an O vacancy with 2 N in place of 2 O beside it near the interface of amorphous Al2O3 on amorphous InGaZn4O7, 0.2 Å into the amorphous Al2O3 from interface 1; HSE06 (remark: one site in one model; one charge is only metastable; the glass itself may hold the carrier; includes a wider rearrangement of the stack; this method missed its lab check); (0/-2) charge transition level above the a-InGaZn4O7 VBM: 3.39 eV; (-1/-2) charge transition level above the a-InGaZn4O7 VBM: 3.29 eV
defect complex V_O + 2 H near the heterointerface of an amorphous HfO2 film on amorphous InGaZn4O7, in the amorphous InGaZn4O7, 0.9 Å away from interface 2; r2SCAN (remark: one site in one model; one charge is only metastable; a nearby site is lower; a lower state of another sort isn't counted; includes a wider rearrangement of the stack; the same calculation in HSE06 missed its lab check); (+2/+1) charge transition level above the a-InGaZn4O7 VBM: 4.36 eV